At the DFT (LDA) level, a neutral Mg-on-Ag antisite (next to 6 Ag and 6 Ga) in MgAg5Ga6 (C2/m) (36-atom cell) shows a DOS near E_F (about ±0.4 eV) of 0.336 states/eV per atom.
At the DFT (PBEsol) level, CsScCdBr6 (11-20) (#149) (3.5 Å thick film) shows an average nearest-neighbor distance of 2.600 Å, a geometric slab thickness excluding atomic radii of 3.687 Å and a shortest interatomic distance of 2.459 Å.
At the DFT (PBEsol) level, the (11-20) surface of La6Co2Pd (P-31m) (7.0 Å film) shows a specific surface energy of 0.91 J/m^2.
At the DFT (PBEsol) level, Se replacing Cl (Se_Cl) in Cs2PuCl6 (#164) (1-in-18 replacement) shows a substitutional energy of 2.45 eV.
According to PET-MAD-S 1.6 (machine-learned potential), K2MgH3F (Immm) has a formation energy of -1.11 eV/atom.
According to DFT (PBEsol), the (110) surface of VPtGa (I4mm) (9.8 Å film) has a specific surface energy of 1.97 J/m^2.
At the DFT (r2SCAN) level, Mo3W3Ir4Ni2 (#44) shows an average distance from W to its 12 nearest neighbors of 2.728 Å.
According to r2SCAN+D3(BJ)-ATM, the (100) surface of NaBTiO4 (I-4) (4.9 Å film) has an electron affinity χ of 1.53 eV.
At the r2SCAN+D3(BJ) level, a neutral Ca vacancy in Ca2PbI6 (P-31m) (27-atom cell) (remark: doubtful) shows a total spin magnetic moment of the cell of 0.250 μB and a max. atomic spin moment m_s of 0.040 μB.
At the SOGGA level, WTi2VC4 (11-20) (#160) (4.5 Å thick film) shows an E_vac − E_F of 4.21 eV.
According to r2SCAN+D3(BJ)-ATM, Ge replacing P (Ge_P) (8-fold site) in Sr3Cd2P4 (#12) (1-in-16 replacement) (remark: doubtful: the moment doesn't fit the electron count, so bands are partly filled on this k-mesh) has a total spin magnetic moment of the cell of 0.555 μB and a max. atomic spin moment m_s of 0.092 μB.
According to DFT (LDA), a (10-10) slab of Hf6Sb2As (film thickness ~13 Å, plane indexed on the ordered lattice) has an E_vac − E_F of 3.83 eV.
At the DFT (r2SCAN) level, Sr5Au2Sn5 (#12) shows a DOS near E_F (about ±0.4 eV) of 0.496 states/eV per atom.
According to N12, HfPdBi (#189) has a DOS near E_F (about ±0.4 eV) of 0.633 states/eV per atom.
At the r2SCAN+D3(BJ)-ATM level, Ga3AlN2As2 (Pm) shows a DOS near E_F (about ±0.4 eV) of 0.102 states/eV per atom.
At the hybrid DFT (HSE06) level, a neutral Ge-site vacancy (V_Ge) (next to 8 Ti and 2 W) in Ti4WGe3 (#15) (cell size N_atoms = 32) shows a DOS near E_F (about ±0.4 eV) of 0.533 states/eV per atom.